Computed values

Task: estimate the harmonic transition-state theory on RPBE//rev-vdW-DF2 result for the surface reaction SiH(CH3)3(ads) → SiH(CH3)2(ads) + CH3(ads) on Ru(0001) at an initial CH3 coverage of 5.9 nm⁻² (1.02 nm² of surface per periodic cell) (remark: any barrier to entering the layer is left out; only an estimate, as no saddle converged; may be too fast, as any rise to the separated fragments isn't counted).
Answer: base-10 logarithm of the reaction probability per incident gas molecule at 300 °C, if not blocked by the layer -20.8